DFT-PBE run on trigonal ordered Ge0.5SiSn0.5C (space group P3m1) finished: density of states within about 0.2 eV of the Fermi energy = 0.298 states/eV per atom
DFT-PBE run on monoclinic Ti2ZrMoC4 (space group C2/m) finished: density of states within about 0.2 eV of the Fermi energy = 0.345 states/eV per atom
WC run on orthorhombic FeCo2NiB2 (space group Fmm2), (100)-plane biaxial strain: -3% finished: density of states within about 0.2 eV of the Fermi energy = 0.911 states/eV per atom, spin polarisation near the Fermi level = -48.58 %, highest spin moment of any atom = 1.909 μB
DFT-PBE run on tetragonal Ba2VNbO6 (space group P4/mmm) finished: density of states within about 0.2 eV of the Fermi energy = 0.281 states/eV per atom, spin polarisation near the Fermi level = 54.27 %
DFT-PBE run on Hf2WTi2C5 (space group R3m) finished: density of states within about 0.2 eV of the Fermi energy = 0.225 states/eV per atom
DFT (LDA) run on tetragonal LaPd2Ge2 (space group I4/mmm), at 4 gigapascals finished: density of states within about 0.2 eV of the Fermi energy = 0.565 states/eV per atom
DFT-PBE run on monoclinic AgIn4AuSn4 (space group C2), (010)-plane biaxial strain: +2.4% (remark: doubtful) finished: density of states within about 0.2 eV of the Fermi energy = 0.536 states/eV per atom
optB88-vdW run on orthorhombic MnPd2Ni (space group Pmm2) finished: density of states within about 0.2 eV of the Fermi energy = 1.143 states/eV per atom, avg. Fermi velocity v_F = 2.343 10⁵ m/s, spin polarisation near the Fermi level = 0.12 %, highest spin moment of any atom = 3.491 μB
optB88-vdW run on tetragonal LaSc (space group P4/mmm) finished: density of states within about 0.2 eV of the Fermi energy = 1.155 states/eV per atom, avg. Fermi velocity v_F = 3.784 10⁵ m/s
DFT-PBE run on cubic LiPtIn2 (space group Fm-3m) finished: density of states within about 0.2 eV of the Fermi energy = 0.251 states/eV per atom, avg. Fermi velocity v_F = 10.68 10⁵ m/s, Hill shear modulus = 29.71 GPa, E_VRH = 79.66 GPa, elastic tensor component C11 = 100.7 GPa, elastic tensor component C12 = 74.63 GPa
DFT-PBE run on Mg2CdPI2Cl (space group P4/mmm), +2% uniaxial strain along [001] finished: density of states within about 0.2 eV of the Fermi energy = 0.100 states/eV per atom, E_strain = 1.908 meV per atom, uniaxial tensile stress (negative in compression) = 1.189 GPa
PBE+D3(BJ) run on tetragonal ordered Sn0.5Ge0.5 (space group I-4m2) finished: density of states within about 0.2 eV of the Fermi energy = 0.418 states/eV per atom, avg. Fermi velocity v_F = 12.91 10⁵ m/s
optB88-vdW run on tetragonal NaLaRu2O6 (space group I-42m) finished: density of states within about 0.2 eV of the Fermi energy = 0.604 states/eV per atom, spin polarisation near the Fermi level = -25.46 %, highest spin moment of any atom = 1.160 μB
r2SCAN+rVV10 run on VNbCN (space group R3m) finished: density of states within about 0.2 eV of the Fermi energy = 0.419 states/eV per atom, avg. Fermi velocity v_F = 4.596 10⁵ m/s
DFT (LDA) run on cubic Ac2ZnSn (space group Fm-3m), (001)-plane biaxial strain: -1% finished: density of states within about 0.2 eV of the Fermi energy = 0.864 states/eV per atom, avg. Fermi velocity v_F = 3.639 10⁵ m/s, E_strain = 0.777 meV per atom, mean biaxial stress (tension positive) = -0.398 GPa
DFT (LDA) run on orthorhombic MnNi2Ge2 (space group Cmcm) (remark: doubtful) finished: density of states within about 0.2 eV of the Fermi energy = 1.417 states/eV per atom
PBE+D3(BJ) run on β-tin-type InSb, (001)-plane biaxial strain: -0.8% finished: density of states within about 0.2 eV of the Fermi energy = 0.403 states/eV per atom, avg. Fermi velocity v_F = 11.96 10⁵ m/s, mean biaxial stress (tension positive) = -1.159 GPa
r2SCAN+rVV10 run on tetragonal HfMoSe5 (space group I4mm) finished: density of states within about 0.2 eV of the Fermi energy = 0.596 states/eV per atom
rVV10 run on hexagonal PbGe (space group P63mc), (11-20) plane strained biaxially by +1.5%, remaining dimensions unchanged finished: density of states within about 0.2 eV of the Fermi energy = 0.261 states/eV per atom, avg. Fermi velocity v_F = 4.844 10⁵ m/s, E_strain = 3.870 meV per atom, mean biaxial stress (tension positive) = 1.160 GPa
DFT-PBE run on monoclinic Mo3FeN4 (space group P2/m), under uniaxial strain of -3% in the [010] direction finished: density of states within about 0.2 eV of the Fermi energy = 0.589 states/eV per atom, spin polarisation near the Fermi level = -2.67 %, highest spin moment of any atom = 2.652 μB, E_strain = 11.88 meV per atom, uniaxial tensile stress (negative in compression) = -12.84 GPa
DFT-PBE run on hcp Cd finished: density of states within about 0.2 eV of the Fermi energy = 0.257 states/eV per atom, avg. Fermi velocity v_F = 13.06 10⁵ m/s
PBE+D3(BJ) run on triclinic CuC2N2S2 (space group P-1), (010) plane strained biaxially by +2%, remaining dimensions unchanged finished: density of states within about 0.2 eV of the Fermi energy = 0.246 states/eV per atom, E_strain = 0.790 meV per atom, mean biaxial stress (tension positive) = 0.498 GPa
PW91 run on orthorhombic TaW4Mo3 (space group Cmmm) finished: density of states within about 0.2 eV of the Fermi energy = 0.474 states/eV per atom
r2SCAN+rVV10 run on hexagonal PbCdSe2 (space group P-6m2) finished: density of states within about 0.2 eV of the Fermi energy = 0.302 states/eV per atom
DFT-PBEsol run on tetragonal PtCuAl4 (space group P4/mmm) finished: density of states within about 0.2 eV of the Fermi energy = 0.358 states/eV per atom
DFT (LDA) run on tetragonal PdCuAl4 (space group P4/mmm) finished: density of states within about 0.2 eV of the Fermi energy = 0.338 states/eV per atom
DFT-r2SCAN run on tetragonal MgSnSTe (space group P4/mmm), at 4 gigapascals (remark: doubtful) finished: density of states within about 0.2 eV of the Fermi energy = 0.022 states/eV per atom
DFT-PBEsol run on Co4AlSi (space group P-6m2) finished: density of states within about 0.2 eV of the Fermi energy = 1.288 states/eV per atom, highest spin moment of any atom = 0.000 μB
DFT-r2SCAN run on trigonal NbSSe (space group P-3m1) finished: density of states within about 0.2 eV of the Fermi energy = 0.849 states/eV per atom
DFT-PBEsol run on orthorhombic C3Si5 (space group Amm2) finished: density of states within about 0.2 eV of the Fermi energy = 0.245 states/eV per atom
optB88-vdW run on orthorhombic Zr3VN (space group Cmcm), using the Zr3AlN cell parameters finished: density of states within about 0.2 eV of the Fermi energy = 0.833 states/eV per atom, spin polarisation near the Fermi level = 1.57 %, highest spin moment of any atom = 1.819 μB
optB88-vdW run on tetragonal OsTcO6 (space group P4/mmm) finished: density of states within about 0.2 eV of the Fermi energy = 0.315 states/eV per atom